DFT results

Within r²SCAN+rVV10, initially bare NbN(100) in which 7.7 N per nm² have been substituted by O (0.78 nm² supercell) (remark: a rebuilt layer, which a real surface needn't reach; from a provisional projection) is found to have a mean O-Nb ICOHP for added O bonded to 2 Nb of -6.19 eV and a mean O-Nb bond order (ICOBI) for added O bonded to 2 Nb of 0.88.